First-principles data

compound  symmetry  system  method  remark  result
gaseous AlCpH2  -  name: (cyclopentadienyl)dihydridoaluminium  ωB97M-V//ωB97X-D3(BJ)  -  cation relaxation energy (E_relaxed − E_neutral geometry) -0.23 eV
Si–Si oxidation reaction between the HO2⁻ anion and the Si(SiH3)(OH)F–SiH3 molecular cluster model of silicon in water  -  3 further explicit waters, etchant at 1 mol/L, multistep oxidation  ωB97M-V/SMD//B3LYP-D4  this method missed its lab check  activation free energy at 25 °C (largest rise from the reactants or any earlier minimum) 41.3 kJ mol⁻¹; log10 of the Eyring rate constant per bond (s⁻¹) at 25 °C and 1 M etchant 5.6; log10 of the bimolecular Eyring rate constant per bond (L mol⁻¹ s⁻¹, 25 °C, dilute limit) 9.8
amorphous In-Ga-Zn-O (In:Ga:Zn = 10:1:1)  -  Ga atom (bonded to 4 O; 3.15 Å from the defect) at interstitial H (charge -1; as H on metal; nearest metals In at 1.9 Å, In at 2.3 Å, In at 2.9 Å, Ga at 3.1 Å and Ga at 3.4 Å)  r2SCAN meta-GGA  not checked against measurements; a learned potential made the glass; usually not the lowest form at this charge; without the cell's charged background, about 0.2 eV higher per unit of positive charge; with the core hole its sign may differ  initial-state Ga 1s core-level shift (CLS) from the mean Ga binding energy in the defect-free film -0.19 eV; Ga 1s binding energy shift in the initial-state approximation, relative to the same atom without the defect 0.01 eV
Mn-for-Al substitution at the Σ5 (310)[001] symmetric tilt grain boundary in NiAl of CsCl type  -  one solute atom per 0.78 nm²  RPBE  not checked against measurements  Rice-Wang change in cleavage work per impurity atom (negative when embrittling), impurity left in place on cleavage 0.08 eV
non-crystalline InGaZnO4 formed by cooling at 3 kelvin per picosecond  -  O atom (bonded to 2 In, 1 Ga and 1 Zn; 3.52 Å from the defect) at interstitial H (charge -1; as H on metal; nearest metals In at 1.9 Å, In at 2.0 Å, Ga at 2.7 Å, Ga at 2.8 Å and Zn at 3.0 Å)  r2SCAN meta-GGA  not checked against measurements; a learned potential made the glass; usually not the lowest form at this charge; without the cell's charged background, about 0.2 eV higher per unit of positive charge; with the core hole its sign may differ  initial-state O 1s core-level shift (CLS) from the mean O binding energy in the defect-free film -0.27 eV; O 1s binding energy shift in the initial-state approximation, relative to the same atom without the defect -0.19 eV
gaseous SI2  -  -  PBE0-D3(BJ)  -  S-I bond length (central atom to ligand) 2.373 Å; central S atomic charge from intrinsic atomic orbitals -0.14 e; net atomic charge of the central sulfur atom by Bader partitioning -0.22 e
bare monoclinic WO3(001)  -  ordered monolayer of the sulfonic acid C12H26O3S (R-SO3H → RSO3* + H*, R = dodecyl, H* on a surface anion), 1.84 molecules per nm², 1 per cell  BEEF-vdW on rev-vdW-DF2 geometries  this kind of calculation missed its lab check; such changes were mostly too negative; protons moved, so the layer isn't quite the equation's product  ΔΦ (vacuum level shift, no band bending) -0.60 eV
O vacancy with added Cl near the amorphous SiO2/amorphous InGaZnO4 interface  -  6.4 Å into the amorphous InGaZnO4 from interface 1  HISS  one site in one model; a nearby site is lower; a lower state of another sort isn't counted; a lower structure may be missing; not checked against measurements  chlorine binding energy (positive when bound, relative to the free atom) for E_F at the top of the valence band of amorphous InGaZnO4 0.19 eV; energy gain on capture of a free Cl atom (positive if bound), Fermi level at the centre of the a-InGaZnO4 gap 1.97 eV
a-Al2O3 with an OH site density of 7.2 sites/nm²  -  tricarbonyl(cycloheptatriene)molybdenum adsorbed, 1.11 nm² cell  r2SCAN+rVV10  one patch of a glass that a learned potential made; the slab has a lower form  minimum interatomic distance between O of the adsorbed molecule and Al of the substrate surface 2.11 Å; minimum interatomic distance between O of the adsorbed molecule and H of the substrate surface 1.90 Å; net Bader charge of the adsorbed molecule -0.02 e
Li2AuTl  F-43m  r2SCAN structure  HSE06 hybrid DFT  the lattice has imaginary phonons at 295 K in one or more functionals  ballistic conductance per unit area across the (001) plane 0.719 ×10¹⁵ S/m²; ballistic conductance per unit area across the (110) plane 0.706 ×10¹⁵ S/m²; ballistic conductance per unit area across the (111) plane 0.722 ×10¹⁵ S/m²
AlHF2(a) → AlF2(a) + H(a) on the Ru(0001) facet  -  -  rev-vdW-DF2  this method missed its lab check  activation energy (E_a) relative to the adsorbed reactant state 0.06 eV; energy of the activated complex relative to the reactant in the gas phase -2.35 eV
amorphous GaZnO_x (Ga/Zn = 5/1)  -  O atom (bonded to 3 Ga; 3.55 Å from the defect) at interstitial H (charge +1; as a hydroxyl; nearest metals Ga at 2.4 Å, Zn at 2.4 Å, Ga at 2.6 Å, Ga at 3.1 Å and Ga at 3.2 Å)  r2SCAN meta-GGA  such values missed their lab check; a learned potential made the glass  ¹⁷O quadrupolar coupling constant C_Q 6.00 MHz; asymmetry parameter of the nuclear quadrupole interaction 0.42